{"compound": "Ni7PtGe7Si", "space_group": "Cm", "system": "(001)-plane biaxial strain: +1.6%", "method": "PBEsol", "density of states N(E) averaged over approximately E_F ± 0.4 eV [states/eV per atom]": 0.331, "half-trace of the in-plane stress tensor (compression negative) [GPa]": 2.613}
{"compound": "NiSc3Si3", "space_group": "C2/m", "method": "MS2", "density of states N(E) averaged over approximately E_F ± 0.4 eV [states/eV per atom]": 0.525}
{"compound": "Ni2Ge", "space_group": "Pnma", "method": "r2SCAN", "remark": "doubtful: the average over energy may be far from the value at the Fermi level itself, and can even change the other way", "density of states N(E) averaged over approximately E_F ± 0.4 eV [states/eV per atom]": 0.464}
{"compound": "FePdLaGe2", "space_group": "F222", "system": "(001)-plane biaxial strain: -0.8%", "method": "r2SCAN", "density of states N(E) averaged over approximately E_F ± 0.4 eV [states/eV per atom]": 0.562, "largest on-site spin moment [μB]": 2.785}
{"compound": "Ta2La2O9", "space_group": "C2/m", "method": "PBE", "remark": "doubtful", "density of states N(E) averaged over approximately E_F ± 0.4 eV [states/eV per atom]": 0.116}
{"compound": "V3Ta2Si", "space_group": "P63/mmc", "method": "MS2", "density of states N(E) averaged over approximately E_F ± 0.4 eV [states/eV per atom]": 0.968}
{"compound": "Fe2PtMn9", "space_group": "P4/mmm", "system": "+1.5% uniaxial strain along [100]", "method": "LDA", "density of states N(E) averaged over approximately E_F ± 0.4 eV [states/eV per atom]": 1.411, "strain energy [meV per atom]": 2.403, "applied uniaxial stress (σ > 0 for tension) [GPa]": 4.608}
{"compound": "VAl5", "space_group": "R-3c", "system": "+2% biaxial strain in the (0001) plane, other dimensions held", "method": "PBEsol", "density of states N(E) averaged over approximately E_F ± 0.4 eV [states/eV per atom]": 0.390}
{"compound": "Ti4CuLiS8", "space_group": "F-43m", "system": "uniaxially strained by +2% along [111], zero transverse strain", "method": "WC", "remark": "doubtful", "density of states N(E) averaged over approximately E_F ± 0.4 eV [states/eV per atom]": 0.497}
{"compound": "V2TiHfO8", "space_group": "C222", "system": "-1.5% biaxial strain parallel to (010), zero out-of-plane strain", "method": "PBE", "density of states N(E) averaged over approximately E_F ± 0.4 eV [states/eV per atom]": 0.404, "spin polarization around the Fermi energy [%]": 92.82, "largest on-site spin moment [μB]": 0.966}
{"compound": "AuMn", "space_group": "Pm-3m", "system": "+1% [001] uniaxial strain", "measured": "unstrained AuMn (CsCl type, tetragonally distorted at room temperature, P4/mmm): ordered moment 4.6 μB (for Mn, extrapolated to 0 K)", "method": "PBE", "density of states N(E) averaged over approximately E_F ± 0.4 eV [states/eV per atom]": 0.582, "largest on-site spin moment [μB]": 3.926, "strain energy [meV per atom]": 0.076, "applied uniaxial stress (σ > 0 for tension) [GPa]": 0.130}
{"compound": "Sn2HgAu9", "space_group": "C2", "system": "(001)-plane biaxial strain: +2%", "method": "PBE", "density of states N(E) averaged over approximately E_F ± 0.4 eV [states/eV per atom]": 0.308, "half-trace of the in-plane stress tensor (compression negative) [GPa]": 1.361}
{"compound": "ReTi3S5Se3", "space_group": "P3m1", "system": "using the Mo3ReS5Se3 cell parameters", "method": "r²SCAN+D3(BJ)-ATM", "density of states N(E) averaged over approximately E_F ± 0.4 eV [states/eV per atom]": 0.386, "spin polarization around the Fermi energy [%]": 16.40, "largest on-site spin moment [μB]": 0.433}
{"compound": "Pd4SnTe5Se5", "space_group": "P3m1", "system": "-1.5% [1-100] uniaxial strain", "method": "r²SCAN+rVV10", "density of states N(E) averaged over approximately E_F ± 0.4 eV [states/eV per atom]": 0.452, "strain energy [meV per atom]": 1.129, "applied uniaxial stress (σ > 0 for tension) [GPa]": -0.949}
{"compound": "Co8WTaTi2", "space_group": "P3m1", "method": "PBE", "density of states N(E) averaged over approximately E_F ± 0.4 eV [states/eV per atom]": 1.479, "spin polarization around the Fermi energy [%]": -9.00, "largest on-site spin moment [μB]": 0.902}
{"compound": "ReW3S5Se3", "space_group": "P3m1", "method": "GFN1-xTB (tight binding)", "remark": "doubtful: it relaxed to a cell whose proportions differ from the given one's by over 8%", "density of states N(E) averaged over approximately E_F ± 0.4 eV [states/eV per atom]": 0.288}